Computed values

## hydroxylated α-Al2O3(0001), with 15.3 bridging OH per nm², gain peak (mostly the O-H stretch of weakly hydrogen-bonded OH bonded to two Al) in the infrared difference spectrum (after less before, reacting groups only, field normal to the surface, 20 cm-1 line width) of the step O-H* + SiMe3Cl → O-SiMe3* + HCl, 1.4 nm² cell
r²SCAN+rVV10 results
remark: such values missed their lab check in r2SCAN+rVV10; the product may have lower forms
harmonic frequency: 3845 cm⁻¹

## amorphous SiO2 with 4.1 OH per nm², band of the bend of OH bonded to Si (mixed with the antisymmetric Si-O stretch of OH bonded to Si; the 3rd highest in wavenumber of 4 such; one mode per cell) at the reacting site before the step O-H* + HfCl4 → O-HfCl3* + HCl, 1.5 nm² cell
PBEsol results
remark: such values missed their lab check in r2SCAN+rVV10; one small patch, and a learned potential made the glass
harmonic frequency: 954 cm⁻¹

## cubic C in Fd-3m, B–H complex (B_C–H_i), charge 0, C1 but nearly Cs symmetry, local vibrational mode: the highest of 3, an asymmetric C-H-B stretch
r²SCAN results
harmonic vibrational frequency: 2799 cm⁻¹
ω_harm (defect H → D): 2044 cm⁻¹
ω_harm (defect B: ¹¹B → ¹⁰B): 2804 cm⁻¹

## 4H-SiC, C–Ti complex (C_Si–Ti_Si), 4H polytype, charge 0, C1 symmetry, local vibrational mode: the 2nd highest of 5 found about its light atoms, mostly of atoms other than the defect's C, in a phonon gap
RPBE at r²SCAN's lattice results
remark: its lab check passed, but had no case like this; the defect has a further local mode, which wasn't calculated
harmonic vibrational frequency: 700 cm⁻¹

## hydroxylated (-111) surface of monoclinic HfO2 with 2.3 terminal OH/nm², 2.3 bridging OH/nm² and 2.3 H2O/nm², band of the bend of OH bonded to Hf (3 modes per cell), supercell cross-section 1.3 nm²
rev-vdW-DF2 results
remark: such values missed their lab check in r2SCAN+rVV10
intensity-weighted centroid of the harmonic frequencies: 701 cm⁻¹

## β-Si3N4, B–C complex (B_Si–C_Si), charge +1, Cs symmetry, local vibrational mode: the highest of 4 found about its light atoms, mainly a stretch of N-C
r²SCAN results
remark: further local modes may be missing
harmonic vibrational frequency: 1281 cm⁻¹
harmonic vibrational wavenumber after ¹²C → ¹³C isotopic substitution of the defect's C: 1250 cm⁻¹
harmonic LVM frequency for ¹⁵N instead of ¹⁴N at one nitrogen located 1.38 Å from the defect carbon: 1272 cm⁻¹

## Si, C–Zn complex (C_Si–Zn_Si), charge -2, C3v symmetry, local vibrational mode: the only one, 2-fold degenerate
HSE06 at r²SCAN's lattice results
harmonic vibrational frequency (64-site supercell, single k-point): 692 cm⁻¹

## otherwise H-covered Ge(110), band of the wag of SiH2 bonded to C and Ge (mixed with the rock of CH3 bonded to Si; Si-C stretch of CH3 bonded to Si; one mode per cell) at the reacting site after the step SiH3CH3(g) → SiH2CH3* + H* (at two bonded surface atoms (bare Ge and bare Ge)), 1.4 nm² cell
r²SCAN+rVV10 results
remark: the product may have lower forms
harmonic frequency: 669 cm⁻¹
harmonic wavenumber after deuteration (H → D): 492 cm⁻¹

## Mo(110), with half a layer of O in threefold hollows (2×1), band of the symmetric Mo-O stretch of O bonded to three Mo (mixed with the motion of the slab's own bonds; 8 modes per cell), 1.1 nm² cell
rev-vdW-DF2 results
remark: such values missed their lab check in r2SCAN+rVV10
intensity-weighted centroid of the harmonic frequencies: 585 cm⁻¹

## clean AlAs(110), gain peak (mostly the As-H stretch of AsH bonded to Al and C) in the infrared difference spectrum (after less before, reacting groups only, field normal to the surface, 20 cm-1 line width) of the step AsH2C(CH3)3(g) → AsHC(CH3)3* + H* (at two bonded surface atoms (bare Al and bare As)), 1.4 nm² cell
r²SCAN+rVV10 results
remark: the product may have lower forms
harmonic frequency: 2163 cm⁻¹

## gaseous LaBr3, name: lanthanum tribromide
ωB97X-D3(BJ) results
ω_1 (harmonic, 6 modes in ascending order): 9 cm⁻¹
ω_2 (harmonic, 6 modes in ascending order): 44 cm⁻¹
ω_3 (harmonic, 6 modes in ascending order): 47 cm⁻¹
ω_4 (harmonic, 6 modes in ascending order): 206 cm⁻¹
ω_5 (harmonic, 6 modes in ascending order): 261 cm⁻¹
ω_6 (harmonic, 6 modes in ascending order): 261 cm⁻¹

## monoclinic InGaZnO4 in P2/m, interstitial H, Ga and Zn ordered in rows, charge +1, C1 but nearly Cs symmetry, local vibrational mode: the 3rd highest of 3, a bend or wag of H across its bond to O
PBEsol at r²SCAN's lattice results
remark: may lie within the host's longitudinal optical band
harmonic vibrational frequency: 712 cm⁻¹

## gaseous GaH2Cl⁺, doublet, cation of: chlorodihydridogallium
ωB97X-D3(BJ) results
ω_1 (harmonic, 6 modes in ascending order): 265 cm⁻¹
ω_2 (harmonic, 6 modes in ascending order): 436 cm⁻¹
ω_3 (harmonic, 6 modes in ascending order): 487 cm⁻¹
ω_4 (harmonic, 6 modes in ascending order): 575 cm⁻¹
ω_5 (harmonic, 6 modes in ascending order): 1255 cm⁻¹
ω_6 (harmonic, 6 modes in ascending order): 2175 cm⁻¹

## bixbyite In2O3 in Ia-3, interstitial N, charge 0, C1 symmetry, local vibrational mode: the highest of 3, mainly a stretch of O-N
PBEsol at r²SCAN's lattice results
remark: its lab check passed, but had no case like this
harmonic vibrational frequency: 1155 cm⁻¹

## clean (111) surface of copper, gain peak (mostly the N-C stretch of C bonded to two C and N) in the infrared difference spectrum (after less before, reacting groups only, field normal to the surface, 20 cm-1 line width) of the step aniline → NHPh* + H* (aniline dissociates at a bond to H), supercell cross-section 0.9 nm²
r²SCAN+rVV10 results
remark: such values missed their lab check in r2SCAN+rVV10; the product may have lower forms
harmonic frequency: 1237 cm⁻¹

## gaseous SeI2⁺, doublet, cation of: selenium diiodide
ωB97X-D3(BJ) results
ω_1 (harmonic, 3 modes in ascending order): 87 cm⁻¹
ω_2 (harmonic, 3 modes in ascending order): 289 cm⁻¹
ω_3 (harmonic, 3 modes in ascending order): 300 cm⁻¹

## H-passivated Si0.5Ge0.5(100)-2×1 surface with one H atom per dimer atom, band of the Mo-Si stretch of Si bonded to two Ge, Mo and Si (mixed with the motion of the slab's own bonds; one mode per cell) at the reacting site after the step Si-H* + MoO2Cl2 → Si-MoO2Cl* + HCl, supercell cross-section 1.2 nm²
PBEsol results
remark: one random arrangement of the alloy; the product may have lower forms; less sure, as it couples to atoms that were held
harmonic frequency: 382 cm⁻¹

## gaseous MnCl3⁻, sextet, anion of: manganese trichloride
ωB97X-D3(BJ) results
ω_1 (harmonic, 6 modes in ascending order): 86 cm⁻¹
ω_2 (harmonic, 6 modes in ascending order): 86 cm⁻¹
ω_3 (harmonic, 6 modes in ascending order): 108 cm⁻¹
ω_4 (harmonic, 6 modes in ascending order): 282 cm⁻¹
ω_5 (harmonic, 6 modes in ascending order): 354 cm⁻¹
ω_6 (harmonic, 6 modes in ascending order): 354 cm⁻¹

## AlN, vacancy–H complex (V_N–H_i), charge 0, Cs symmetry, local vibrational mode: the highest of 3, an asymmetric Al-H-Al stretch
RPBE at r²SCAN's lattice results
remark: rough, as the stretch pulls hard on its neighbours
harmonic vibrational frequency: 2158 cm⁻¹

## 2H-WSe2, O–vacancy complex (O_Se–V_W), 2H polytype, at the measured lattice, charge 0, Cs symmetry, local vibrational mode: the 3rd highest of 4
PBEsol results
remark: the ground state's spin is unsure; may lie within the host's longitudinal optical band
harmonic vibrational frequency: 301 cm⁻¹

## hafnon (HfSiO4), B replacing Si, charge -1, D2d symmetry, local vibrational mode: the highest of 3, in a phonon gap
PBEsol at r²SCAN's lattice results
remark: its lab check passed, but had no case like this
harmonic vibrational frequency: 822 cm⁻¹

## hydroxylated monoclinic ZrO2(-111), with 2.3 terminal OH, 2.3 bridging OH and 2.3 H2O per nm², band of the O-H stretch of hydrogen-bonded OH bonded to two Zr (3 modes per cell), 1.3 nm² cell
rev-vdW-DF2 results
remark: such values missed their lab check in r2SCAN+rVV10
intensity-weighted centroid of the harmonic frequencies: 3387 cm⁻¹

## cubic Y2O3 in Ia-3, Al–Si complex (Al_Y–Si_Y), charge -1, C1 symmetry, local vibrational mode: the 3rd highest of 5 found about its light atoms, mainly a stretch of O-Al
r²SCAN results
remark: its lab check passed, but had no case like this; the structure may be metastable in r2SCAN
harmonic vibrational frequency: 671 cm⁻¹

## monoclinic HfZrO4 in Pc, Si–vacancy complex (Si_Hf–V_Zr), polar orthorhombic phase, Hf and Zr in alternate (001) planes, charge -4, C1 symmetry, local vibrational mode: the highest of 4, mainly a stretch of O-Si
r²SCAN results
remark: its lab check passed, but had no case like this
harmonic vibrational frequency: 1053 cm⁻¹
harmonic frequency with the defect's ²⁸Si replaced by ³⁰Si: 1041 cm⁻¹
¹⁸O-labelled mode wavenumber in the harmonic approximation (label replacing one ¹⁶O at 1.58 Å from the Si of the defect): 1019 cm⁻¹